Calculated properties

TiN(111) with 1 ML O in the next-layer N positions and H on one third of the O, band of the symmetric Si-C stretch of CH3 bonded to Si (one mode per cell) at the reacting site after the step O-H* + SiMe3(NMe2) → O-SiMe3* + HNMe2, slab model with a cell area of 0.9 nm² / PBEsol (remark: an idealized termination; the product may have lower forms) / mean length of the stretching bonds: 1.865 Å
monoclinic HfO2(001) hydroxylated to 7.6 bridged OH groups/nm², surface Hf atom (bonded to 6 O, and to F of the adsorbate; 1.1 Å below the adsorbate-free surface's top heavy atom) beside intact adsorbed XeF2, adsorbed at a surface density of 0.95 × 10¹⁴ per cm² / r2SCAN ΔSCF on r2SCAN+rVV10 geometries (remark: its lab check passed, but had no case like this; at best metastable, as a reacted form is lower; less sure for a transition metal in a compound) / core-level Hf 4f7/2 binding-energy shift (relative to the substrate's own line): 0.05 eV / initial-state part of the Hf 4f7/2 shift (relative to the substrate's own line): -0.15 eV / final-state (screening) part of the Hf 4f7/2 shift (relative to the substrate's own line): 0.20 eV
cyclo[CH2CH2CH2CH2CH] adsorbed on Al/Ru-terminated RuAl(110) / RPBE//rev-vdW-DF2 (remark: the same calculation in rev-vdW-DF2 missed its lab check) / formation energy (against CH4(g) and H2(g)): 4.96 eV
amorphous InGaZnO4 (cooled at 3 K/ps), In atom (with a share of the trapped electrons; neighbours O at 2.06, 2.21, 2.41 and 2.42 Å; nearest metal In at 2.85 Å; 2.13 Å from the defect) at an O vacancy with one H 2.1 Å away (charge -1; as H on metal; the missing O was bonded to 2 In, 1 Ga and 1 Zn; the metals nearest to the vacant site are In at 1.3 Å, In at 2.1 Å, Ga at 2.3 Å, Zn at 2.7 Å and Ga at 3.4 Å) / r2SCAN (remark: such values missed their lab check, which had only other elements; a learned potential made the glass; metals trap two of the electrons, and in HSE06 such forms are almost never as stable as charge +1; the sign means little, as η is near 1) / quadrupole coupling C_Q of ¹¹⁵In: -350 MHz / field-gradient asymmetry η: 1
bare In0.5Ga0.5As(110), N atom (bonded to 2 C and Si, and to In of the surface) of intact adsorbed SiMe3(NMe2), coverage 0.69 per nm² / r2SCAN on r2SCAN+rVV10 geometries (remark: the alloy is an ordered stand-in) / Bader charge of N (ground state): -1.46 e / Bader charge of N (with the core hole, counting its charge): -1.31 e / adsorbate's gain of Bader electrons with the core hole (which overstates the charge transfer): 0.23
θ-TaN(0001), with a full layer of NH in the places of the next N, reaction N-Ta(NMe2)4* + N → N-Ta(NMe2)3(NMeCH2)* + NH (hydrogen abstraction by a radical; following N-H* + Ta(NMe2)5 → N-Ta(NMe2)4* + HNMe2; the grafted Ta is bonded to one N of the surface), 0.89 nm² cell / RPBE//r2SCAN+rVV10 (remark: not checked against measurements; its electronic state is in doubt) / activation barrier (from the adsorbed state): 0.38 eV / transition-state energy (relative to the separated reactants): 0.34 eV / reverse barrier (from the adsorbed products): 1.04 eV / overall barrier (largest rise from any state to a later one, desorption included): 0.50 eV
Ge_W substitutional defect in amorphous Ni55W45, arithmetic mean over sites / r2SCAN (remark: a learned potential made the glass) / Bader charge of Ge: -0.24 e / Bader volume of Ge: 14.2 Å³ / magnetic moment of Ge: 0 μB / distance from Ge to its nearest atom: 2.37 Å
4H-SiC substrate with its polar faces covered by nitrided SiO2, Si atom (bonded to 2 O at 1.64 to 1.66 Å, 1 N at 1.80 Å and 1 Si at 2.58 Å; 1.5 Å from the defect's centre; 2.6 Å into the amorphous SiO2 from the interface at the Si face (0001) of 4H-SiC) at an O vacancy (charge 0; 3.9 Å into the amorphous SiO2 from the interface at the Si face (0001) of 4H-SiC) in a stack / r2SCAN ΔSCF on HSE06 geometries (remark: atoms' shifts narrowly missed their lab check; one small model of the interface; the frozen core made Si's shifts 12% too large in test molecules; includes this model's interface dipole) / core-level Si 2p binding-energy shift (relative to the mean line inside the 4H-SiC without the defect): 1.51 eV
AlN(0001) carrying three F atoms per four outermost-layer Al atoms, etch step *AlF2 + *N + HF(g) + H2O(g) → *AlF2-F + *N-H + H2O(g) (HF splitting its H-F bond over AlF2 and N, with H2O as the proton's relay), lateral cell size: 1.00 nm² / RPBE//r2SCAN+rVV10 (remark: not checked against measurements; a barrierless path may exist; a higher saddle may lie on the way; a lower path may exist; other bonds change too; the polar slab has an unscreened field; the product isn't quite the equation's; the saddle covers only a later part of the step; the saddle covers only part of the step) / reverse barrier (from the adsorbed products): 1.05 eV
monoclinic zirconia, defect pair of Zr-site Nb and Zr-site Sc, charge -1, spin 1/2, about C1 symmetry, nucleus: Zr with 7 O at 2.06 to 2.27 Å, 3.32 Å from the atom with the most spin / PBEsol on HSE06 geometries / net spin on the atom (in its Voronoi cell): 0.001 electrons
Si0.5Ge0.5(100)-(2×1), with one F on each dimer atom, etch step (*Ge)(*Si)(*SiF)GeF + HF(g) → (*Si)(*SiF)GeF2 + *GeH (HF breaking the Ge-Ge back bond), at the Ge that starts bonded to F at 1.75, Si at 2.40, Si at 2.47 and Ge at 2.43 Å, whose 2.43 Å bond breaks, 1.22 nm² cell / rev-vdW-DF2//r2SCAN+rVV10 (remark: r2SCAN+rVV10 missed its lab check on barriers; one random arrangement of the alloy) / activation barrier (from the adsorbed state): 1.67 eV / transition-state energy (relative to the separated reactants): 1.19 eV / reverse barrier: 0.88 eV
bare amorphous Al2O3, Si atom (in C4H12NSi; bonded to N and 2 C, and to O of the surface) of reacted SiMe3(NMe2) (split into C4H12NSi (on Al and O) and CH3 (on Al)), coverage 0.90 per nm² / PBEsol ΔSCF on r2SCAN+rVV10 geometries (remark: not checked against measurements; one small patch, and a learned potential made the glass; other products may be lower) / core-level Si 2p3/2 binding-energy shift (relative to Si bonded to N and 3 C in gaseous SiMe3(NMe2)): 1.42 eV
bare anatase TiO2(101), F atom (bonded to Cl, and to Ti of the surface; one of 2 alike) of intact adsorbed ClF3, coverage 0.86 per nm² / r2SCAN on r2SCAN+rVV10 geometries (remark: at best metastable, as a reacted form is lower) / Bader charge of F (ground state): -0.52 e
amorphous InGaZnO_x (In/Ga/Zn molar ratio 3/1/1), O atom (bonded to 3 In and 1 Ga; 3.21 Å from the defect) at an O vacancy (charge 0; the missing O was bonded to 4 In; nearest metals In at 1.8 Å, In at 2.1 Å, In at 2.4 Å, In at 2.6 Å and In at 3.8 Å) / LAK on r2SCAN geometries (remark: such values missed their lab check; a learned potential made the glass; the sign means little, as η is near 1) / quadrupole coupling C_Q of ¹⁷O: 1.61 MHz
amorphous In-Ga-Zn oxide (In:Ga:Zn = 2:3:1), O atom (bonded to 2 In and 2 Ga; 3.06 Å from the defect) at interstitial H (charge -1; as a hydroxyl; nearest metals Zn at 2.2 Å, In at 2.4 Å, In at 2.6 Å, In at 2.8 Å and Ga at 3.3 Å) / LAK on r2SCAN geometries (remark: such values missed their lab check; a learned potential made the glass; metals trap two of the electrons, and in HSE06 such forms are almost never as stable as charge +1) / quadrupole coupling C_Q of ¹⁷O: 3.14 MHz
bixbyite indium oxide, In-site Mo, charge +2, spin 1/2, on the In site with 6 O at a mean 2.19 Å, about C2 symmetry, nucleus: Mo with 6 O at 1.87 to 2.19 Å, part of the defect and with the most spin / PBEsol on HSE06 geometries (remark: not checked against measurements) / quadrupole coupling eQVzz/h of ⁹⁵Mo: -2.58 MHz
SiO2(101) (α-cristobalite, 4.9 single silanols/nm²), reaction O-SiMe2Cl* + NH3 → O-SiMe2(NH2)* + HCl (co-reactant's ligand exchange; following O-H* + SiMe2Cl2 → O-SiMe2Cl* + HCl; the grafted Si is bonded to one O of the surface), computational cell spanning 1.63 nm^2 / transition-state theory on HSE06-D3(BJ)//r2SCAN+rVV10 (remark: r2SCAN+rVV10 missed its lab check on barriers; a higher saddle may lie on the way; the products lie above the transition state) / log10 of the rate constant of crossing the barrier in s⁻¹ (from the adsorbed state, 300 °C): 3.6 / log10 of the rate constant of crossing the barrier in s⁻¹ (from the adsorbed state, 400 °C): 4.7
gas-phase reaction HfCpCl3 + Si(OH)3(Si(OH)3) → Hf(Si(OH)3)Cl3 + Si(OH)3(cyclo[CHCHCHCHCH]), second reactant: a molecular model of an oxygen vacancy, which is an Si-Si bond; surface modeled: silica / ωB97X-D3(BJ) / Hf-Si distance (new bond in the first product): 2.63 Å / Hf-Si Mayer bond order (new bond in the first product): 0.88 / Hirshfeld charge on the Hf in the first product: 0.56 e
HfO2/SiO2/(001) Si heterostructure, Si atom (bonded to 1 O at 1.62 Å and 3 Si at 2.33 to 2.35 Å; bonded to the added O; 2.8 Å into the Si from the Si/SiO2 interface at the channel's upper face) at interstitial O (charge 0; 3.5 Å into the Si from the Si/SiO2 interface at the channel's upper face) in a stack / PBEsol ΔSCF on HSE06 geometries (remark: atoms' shifts narrowly missed their lab check; one small model of the interface; the frozen core made Si's shifts 12% too large in test molecules) / core-level Si 2p binding-energy shift (relative to the mean line inside the Si without the defect): 0.71 eV / initial-state part of the Si 2p shift (relative to the mean line inside the Si without the defect): 0.36 eV / final-state (screening) part of the Si 2p shift (relative to the mean line inside the Si without the defect): 0.35 eV
HfO2/SiO2/Si0.75Ge0.25(001) (channel strained to Si), interstitial H (charge +1; 1.4 Å into the amorphous SiO2 from the Si0.75Ge0.25/SiO2 interface at the channel's lower face; nearest its centre are H at 0.0 Å, Si at 1.5 Å and H at 2.4 Å) in a stack / PBEsol on HSE06 geometries (remark: atoms' shifts narrowly missed their lab check; one small model of the interface; the alloy is an ordered stand-in; not converged with the cell's size) / initial-state Si 2p binding-energy shift caused by the defect (one atom 1.5 Å from the defect's centre): 0.15 eV / initial-state O 1s binding-energy shift caused by the defect (one atom 2.6 Å from the defect's centre): 0.34 eV / initial-state O 1s binding-energy shift caused by the defect (one atom 2.9 Å from the defect's centre): 0.09 eV / initial-state O 1s binding-energy shift caused by the defect (one atom 3.1 Å from the defect's centre): -0.05 eV / initial-state Ge 2p binding-energy shift caused by the defect (one atom 3.2 Å from the defect's centre): 0.22 eV / initial-state O 1s binding-energy shift caused by the defect (one atom 3.2 Å from the defect's centre): 0.05 eV
gaseous TeH(OtBu), name: (tert-butoxo)hydridotellurium / CCSD(T)//ωB97X-D3(BJ) (remark: not checked against measurements) / vertical ionization energy: 8.30 eV / adiabatic electron affinity: 0.71 eV / anion vertical detachment energy: 1.69 eV
3-layer stack of α-In2Se3-type Ga2Se3 (fourfold side up) in AcBbA BaCcB CbAaC stacking, sites labeled bottom to top, uppercase for anions and lowercase for cations / rev-vdW-DF2 (remark: not checked against measurements; rough, as the gap is nearly or fully closed; sensitive to the choice of valence shells) / interlayer binding energy (per interface): 17.12 meV/Å²
AlCl3* dissociation to AlCl2* and Cl* on the Al/Sc-terminated Al3Sc(111) surface at a preadsorbed N(CH3)2 coverage of 4.3 nm⁻², periodic surface cell of 1.16 square nanometres / RPBE//rev-vdW-DF2 (remark: the layer rearranges into a higher form than its reference, and a lower one may exist; the saddle has no imaginary mode on a rigid slab; the surface itself rearranges; the reactant is unbound in this method, so this means little) / activation barrier from the adsorbed reactant: 0.64 eV
bare wurtzite ZnO(10-10), surface Zn atom (bonded to 3 O, and to Br of the adsorbate; level with the adsorbate-free surface's top heavy atom; Zn-O 1.89 to 1.99 Å, Zn-adsorbate Br 2.59 Å) beside reacted HBr (split into Br (on Zn) and H (on O)), coverage 0.75 per nm² / r2SCAN ΔSCF on r2SCAN+rVV10 geometries (remark: its lab check passed, but had no case like this; its calibration, in a metal, may not carry over; other products may be lower) / core-level Zn 2p3/2 binding energy (from the vacuum level of the adsorbate-free surface, calibrated to one measured line): 1026.43 eV
a-Ga-Zn-O (cation ratio Ga:Zn = 5:1), O atom (bonded to 2 Ga and 1 Zn; 3.65 Å from the defect) at interstitial H (charge -1; as H on metal; nearest metals Zn at 1.7 Å, Ga at 1.7 Å, Ga at 2.6 Å, Ga at 2.6 Å and Ga at 3.3 Å) / LAK on r2SCAN geometries (remark: such values missed their lab check; a learned potential made the glass; usually not the lowest form at this charge) / quadrupole coupling C_Q of ¹⁷O: 4.81 MHz
aqueous [Pt(C2O4)2]²⁻, square planar, singlet, ligand bound by 4 carboxyl O; ligand, in any protonation state: oxalate / B3LYP-D4/C-PCM with no outer waters / zero-point energy: 140.5 kJ/mol / coordination number of Pt: 4
vapor-phase exchange reaction [V(N(CH3)2)4] + Si2H6 → [VH(N(CH3)2)3] + CH3N(CH3)SiH2SiH3 / transition-state theory with Eckart tunneling on ωB97M-V//ωB97X-D3(BJ) (remark: not checked against measurements) / log10 of the reaction probability per collision (100 °C, high-pressure limit): -13.2 / log10 of the reaction probability per collision (200 °C, high-pressure limit): -11.7 / log10 of the reaction probability per collision (300 °C, high-pressure limit): -10.7 / log10 of the reaction probability per collision (400 °C, high-pressure limit): -10.0
a-In-Zn-O (cation ratio In:Zn = 2:1), In atom (bonded to 6 O; 3.99 Å from the defect) at an O vacancy holding one H (charge +1; as H on metal; the missing O was bonded to 3 In; nearest metals In at 2.1 Å, In at 2.2 Å, In at 2.5 Å, Zn at 3.1 Å and Zn at 3.1 Å) / LAK on r2SCAN geometries (remark: such values missed their lab check, which had only other elements; a learned potential made the glass) / quadrupole coupling C_Q of ¹¹⁵In: -239 MHz
Ru(C6H6)(chd) adsorbed on Ru(10-15) precovered with 5.9 CO per nm², 1.69 nm² cell, chd: 1,3-cyclohexadiene / RPBE//rev-vdW-DF2 (remark: the same calculation in rev-vdW-DF2 missed its lab check on clean surfaces; an adsorbate's ring lies on the surface, and has nearly left its metal) / adsorption energy (negative if bound): -0.06 eV
reaction HMe-amd* → Me-amd* + H* on Ni/Si-terminated NiSi(010) (axes b < a < c), HMe-amd: N,N'-dimethylacetamidine, Me-amd: N,N'-dimethylacetamidinate / rev-vdW-DF2 (remark: this method missed its lab check) / activation barrier from the adsorbed reactant: 0.86 eV / energy of the transition state relative to the gas-phase reactant: -1.47 eV
Zn4SeS3 in No. 215, Ta interstitial, ordered alloy / r2SCAN / Bader charge of the Ta atom (defect charge +5): 2.02 e / Bader charge of the Ta atom (defect charge +3): 1.60 e / Bader charge of the Ta atom (defect charge +2): 1.31 e / Bader charge of the Ta atom (defect charge +1): 1.25 e / Bader charge of the Ta atom (defect charge -1): 1.28 e
aqueous cleavage of the Ti-N bond of Ti(OOH)(OH)2-NHTi(OH)3 (a cluster model of titanium nitride in peroxide) by HF, 1 M etchant, 3 more waters treated explicitly, bond from the metal to the incoming group forms first / ωB97M-V/C-PCM//B3LYP-D4 (remark: this method missed its lab check; the metal has fewer neighbors than in many solids, so may react far more easily than its film; the metal may hold too few waters; ωB97M-V's barriers on metals are below measured ones; forms with a further bridge, which can be much lower, were left out) / Gibbs energy barrier at 25 °C (largest rise from the reactants or any minimum reached first): 16.8 kJ/mol / log10 of the Eyring rate per bond in s⁻¹ (25 °C, 1 mol/L of etchant): 9.9